DFT results

crystal & system & functional & remark & change in electronic energy from doublet to quartet [eV] \\
\hline
gaseous ZrMe2⁻ & doublet, anion of: dimethylzirconium & PBE0-D3(BJ)//ωB97X-D3(BJ) & - & 0.26 \\
gaseous PtOCl & name: chlorooxoplatinum & ωB97M-V//ωB97X-D3(BJ) & a ground state's spin is unsure; spin-contaminated & -0.03 \\
gaseous RuClBr3⁺ & doublet, cation of: tribromochlororuthenium & B2GP-PLYP-D3(BJ)//ωB97X-D3(BJ) & - & 0.42 \\
gaseous Ni(acac)2⁺ & doublet, cation of: bis(acetylacetonato)nickel & PBE0-D3(BJ)//ωB97X-D3(BJ) & a ground state's spin is unsure & 0.16 \\